Computed values

RPBE//rev-vdW-DF2 predicts that the reaction MoH2Cp2* → MoH2(Cp)* + (Cp)* on Mo(110) precovered with 1.7 (Cp) per nm² (1.75 nm² cell) (remark: an adsorbate's ring lies on the surface, and has nearly left its metal) has an activation energy from the adsorbed reactant of 0.20 eV. r2SCAN+rVV10//rev-vdW-DF2 gives cyclo[CH(SiI2)CHCHCHCH](ads) → Cp(ads) + SiI2(ads) on tetragonal MoSi2(110) with Mo/Si termination (remark: the same calculation in rev-vdW-DF2 missed its lab check) an activation energy from the adsorbed reactant of 1.07 eV. r2SCAN+rVV10//rev-vdW-DF2 gives the reaction SiIOH* → SiOH* + I* on Si-terminated Mo5Si3(110) (remark: the same calculation in rev-vdW-DF2 missed its lab check) an activation energy from the adsorbed reactant of 0.33 eV. r2SCAN+rVV10//rev-vdW-DF2 predicts that the SiH3SiH2SiH2–H bond-breaking step Si3H8* → SiH3SiH2SiH2* + H* on Si-terminated NiSi2(111) with 1.7 PF3 nm⁻² preadsorbed (1.15 nm² cell) (remark: the same calculation in rev-vdW-DF2 missed its lab check on clean surfaces' barriers; only an estimate, as no saddle converged) has an activation energy from the adsorbed reactant of 0.66 eV and an energy of the activated complex relative to the reactant in the gas phase of 0.10 eV. rev-vdW-DF2 gives the reaction Al(CH3)2Cl* → Al(CH3)Cl* + CH3* on Rh(100) (remark: this method missed its lab check; it probably has a faster way to split; the saddle is mainly another motion than the bond's breaking) an activation energy from the adsorbed reactant of 0.01 eV and an energy of the activated complex relative to the reactant in the gas phase of -2.23 eV. optB88-vdW//rev-vdW-DF2 predicts that the reaction CH2C(C)NH2* → CHC(C)NH2* + H* on Co/Si-terminated CoSi2(110) (remark: the same calculation in rev-vdW-DF2 missed its lab check) has an activation energy from the adsorbed reactant of 0.48 eV. optB88-vdW//rev-vdW-DF2 predicts that the reaction (MeCp)* → cyclo[C(CH2)CHCHCHCH]* + H* on Ir(100) (remark: the same calculation in rev-vdW-DF2 missed its lab check) has an activation energy from the adsorbed reactant of 0.62 eV. RPBE//rev-vdW-DF2 predicts that the reaction Zr(N(CH3)2)* → Zr* + N(CH3)2* on Al-terminated D023-ZrAl3(110) (remark: the barrier may be too low, as DFT didn't follow the whole path; an earlier saddle may be higher) has an activation energy from the adsorbed reactant of 1.26 eV. r2SCAN+rVV10//rev-vdW-DF2 gives the reaction Ta(CH3O)4(NH3)* → Ta(CH3O)4* + NH3* on N-terminated ε-TaN(10-11) (remark: the same calculation in rev-vdW-DF2 missed its lab check) an activation energy from the adsorbed reactant of 0.69 eV. RPBE//rev-vdW-DF2 predicts that HCOOH(ads) → HCOO(ads) + H(ads) on chd-precovered (1.3 nm⁻²) Ru(0001) (1.59 nm² cell, chd: 1,3-cyclohexadiene) (remark: the search may have missed a lower arrangement of the layer) has an activation energy from the adsorbed reactant of 0.24 eV and an Ea of the reverse step, with the products adsorbed apart as the reference of 1.20 eV. r2SCAN+rVV10//rev-vdW-DF2 gives the reaction Sc(Me-amd)(Cp)* → Sc(Me-amd)* + (Cp)* on Sc/Si-terminated ScSi(010) (axes c < a < b) (Me-amd: N,N'-dimethylacetamidinate) (remark: the same calculation in rev-vdW-DF2 missed its lab check) an activation energy from the adsorbed reactant of 1.70 eV. optB88-vdW//rev-vdW-DF2 gives the elementary step Al(CH3)I2* → Al(CH3)I* + I* on the Al/Cu-terminated θ-CuAl2(101) surface (remark: the same calculation in rev-vdW-DF2 missed its lab check; the saddle has no imaginary mode on a rigid slab; the saddle is mainly another motion than the bond's breaking) an activation energy from the adsorbed reactant of 0.00 eV and an energy of the activated complex relative to the reactant in the gas phase of -1.71 eV. r2SCAN+rVV10//rev-vdW-DF2 gives the reaction Zr(cyclo[C(CH2)CHCHCHCH])(MeCp)* → Zr(MeCp)* + cyclo[C(CH2)CHCHCHCH]* on Si-terminated ZrSi2(021) (axes c < a < b) (remark: the same calculation in rev-vdW-DF2 missed its lab check; a lower path, on which other bonds change too, may exist; only an estimate, as no saddle converged) an activation energy from the adsorbed reactant of 1.78 eV. RPBE//rev-vdW-DF2 predicts that the reaction Hf(NH2)CpCl* → Hf(NH2)(Cp)* + Cl* on Hf/N-terminated HfN(100) has an activation energy from the adsorbed reactant of 0.49 eV. optB88-vdW//rev-vdW-DF2 predicts that the reaction Ti(CH3)2(Cp)* → Ti(CH3)(Cp)* + CH3* on Si/Ti-terminated C54-TiSi2(131) (axes a < b < c) (remark: the same calculation in rev-vdW-DF2 missed its lab check) has an activation energy from the adsorbed reactant of 0.05 eV. RPBE//rev-vdW-DF2 gives the reaction HfCpCl3* → HfCpCl2* + Cl* on Si-terminated HfSi(210) (axes b < c < a) an activation energy from the adsorbed reactant of 0.53 eV and an energy of the activated complex relative to the reactant in the gas phase of 0.06 eV.